Simulation summary

| compound | symmetry | system | method | lowest optical phonon frequency at Γ (imaginary shown as negative) [cm-1] |
|---|---|---|---|---|
| 2H-WSe2 | - | - | GFN1-xTB (tight binding) | 23.76 |
| half-Heusler SnPtMn | - | under 3 GPa | PBEsol | 178.1 |
| Li3PS4 | I-42m | uniaxially strained by +2% along [110] | PET-OMat-S (machine-learned potential) | 101.2 |
| Sc3Ga5BAl3N12 | P31m | -2% biaxial strain parallel to (10-10) | PBEsol | 82.70 |
| ordered Mg0.5Zn0.5F2 | Cmmm | - | LDA | 58.78 |
| Al2Sc2BN5 | R3m | - | PET-MAD-S 1.6 (machine-learned potential) | -191.1 |
| Mg3Cd3SSe5 | P3m1 | - | PET-OMAD-S (machine-learned potential) | 22.38 |
| ordered Ge0.25Si0.75 | P3m1 | -1.2% biaxial strain parallel to (0001) | PBE | 87.47 |
| ordered CdS0.75Se0.25 | P3m1 | - | r2SCAN+D4 | 18.57 |
| PtAs2 | Pa-3 | - | PBE | 97.53 |
| WS2 | - | two-dimensional (2D) nanosheet | PBE | 288.2 |
| AlCuTe2 | P3m1 | -3% biaxial strain parallel to (0001) | PET-OMAD-S (machine-learned potential) | 32.78 |